First-principles data

Formula & Symmetry & Case & Functional & ⟨v$_F$⟩ [×10⁵ m/s] \\
\hline
NbIr & Pmma & r2SCAN structure, axes b < c < a & r²SCAN + SOC & 4.86 \\